Computed values

With r²SCAN+D3(BJ), we obtain for KC2N5H4O6 (No. 1) a volume per atom of 11.3 A^3/atom.
With r²SCAN+D3(BJ), we obtain for In-site Si in Bi2Te3-type In2Te3 (No. 166) (1 out of 14) a density of states within about 0.4 eV of the Fermi energy of 0.314 states/eV per atom.